Compound	Symmetry	Case	observed	Method	Remark	Result
monoclinic Hf2TiSnTe2S6	Pm	-	-	SOGGA	doubtful: it includes the strain energy of another functional's geometry	energy of mixing from Hf2TiSnS8 and Hf2TiSnTe8 in the P2/m structure -4.792 meV/atom
hexagonal lead(II) selenide (10-10) surface	P63/mmc	film 3.6 angstroms in thickness	-	DFT-LDA	doubtful: it includes the strain energy of another functional's geometry	surface energy 0.52 J/m2
monoclinic zirconium dioxide (001) surface	P21/c	film 7.8 angstroms in thickness	ZrO2 (phase not stated): electron affinity = 2.5 eV	r2SCAN meta-GGA	-	electron affinity 3.11 eV
monoclinic CsClF2	C2/m	-	-	HSE06 hybrid DFT	-	calculated smallest direct gap 5.788 eV
triclinic Na3LiWO5 (110) surface	P-1	film 8.7 angstroms in thickness	-	WC	-	ionization energy 4.93 eV
L21 CeCu2In	-	neutral antisite Cu on the Ce sublattice, 32-atom simulation cell	-	BEEF-vdW	-	largest spin moment on one atom 0.650 μB
chalcopyrite silver aluminium telluride	-	-	a = 6.309, c = 11.85 Å (chalcopyrite, 298 K)	HSE06 hybrid DFT	-	lattice constant a 6.380 Å; lattice constant c 12.10 Å; density 5.260 g/cm³; mean distance to the nearest neighbour 2.675 Å; mean distance from Te to its 4 nearest neighbours 2.719 Å
monoclinic Cs4HCl2Br	P2/m	Cs-site Rb (next to 2 Br, 3 Cl and 1 H), 1 of 16 replaced	-	r2SCAN meta-GGA	-	lattice constant a 8.547 Å; lattice constant b 4.921 Å; lattice constant c 8.559 Å; mean distance from the doped site to its 6 nearest neighbours 3.386 Å; change in volume per atom -1.114 %
FeBi2HfO6	P21/c	(010) surface, 12.0 Å film	-	HSE06 hybrid DFT	-	surface energy 0.69 J/m2
Sc3AsTe3	P21/m	(010) surface, 7.9 Å film	-	MS-PBEl	-	ionization energy 4.91 eV
hexagonal Sc2ZnAl3 (10-10) surface	P63/mmc	film 13.8 angstroms in thickness	-	r2SCAN+rVV10	-	work function 3.71 eV
LiH2OCl	Pmma	P substituting for O, 1 in 8	-	r2SCAN meta-GGA	-	net spin moment of the cell 1 μB
rhombohedral RbLi2SbBr6 (10-10) surface	R-3	film 7.9 angstroms in thickness	-	HSE06 hybrid DFT	-	calculated smallest direct gap 2.576 eV
tetragonal Ti2Fe	I4/mmm	-	-	DFT (PBEsol)	-	density of states within about 0.2 eV of the Fermi level 1.156 states/eV per atom; mean Fermi velocity 2.466 10⁵ m/s
tetragonal Cs2NbCl4I2 (100) surface	I4/mmm	film 7.7 angstroms in thickness	-	PET-OMat-S (machine-learned potential)	-	surface energy 0.05 J/m2
tetragonal Pt5Zn (110) surface	P4/mmm	film 9.7 angstroms in thickness	-	optB88-vdW	-	work function 5.77 eV
BaAg2GeS4	I222	(001) surface, 8.0 Å film	-	HSE12	-	electron affinity 3.04 eV
triclinic ordered InAs0.75Sb0.25	P1	neutral interstitial O, 32-atom simulation cell	-	HSE06 hybrid DFT	-	calculated widest gap near the Fermi level 0.354 eV; calculated gap between filled and empty levels 0.354 eV
HfTi3CrC5	R3m	neutral C vacancy (site 5 of 5), 40-atom cell, from the pure elements	-	r2SCAN meta-GGA	doubtful: the cells may be in different spin or electronic states, so their differences needn't come from the stated change	defect formation energy -1.12 eV
tetragonal V2FeNiSn2	I-42d	-	-	r2SCAN meta-GGA	-	hole mass (harmonic mean over directions) 1.255 m_e; shear modulus (Hill average) 59.78 GPa; Young's modulus (Hill average) 159.2 GPa; elastic constant C11 269.4 GPa; elastic constant C12 100.8 GPa
tetragonal Y2Pt2Bi	P4/mbm	-	-	optB88-vdW	doubtful	density of states within about 0.4 eV of the Fermi level 0.427 states/eV per atom
YHfCu4	P4/mmm	(101) surface, 9.3 Å film	-	r2SCAN meta-GGA	-	density of states within about 0.2 eV of the Fermi level 0.739 states/eV per atom
tetragonal Sc4TiIr5 (110) surface	P4/mmm	film 8.7 angstroms in thickness	-	DFT (PBEsol)	-	work function 4.26 eV
Rh4Pt5	I4/mmm	-	-	HSE06 hybrid DFT	-	density of states within about 0.4 eV of the Fermi level 1.197 states/eV per atom